Simulation summary

| formula | space group | system | method | remark | result |
|---|---|---|---|---|---|
| ThSi2-type BaGe2 | - | elements: metals | r²SCAN | another defect is cheaper | formation energy of the most stable exchange antisite pair 4.75 eV |
| Ba2 F2 Mg1 O2 | No. 139 | - | r²SCAN | - | bulk modulus K 77 GPa |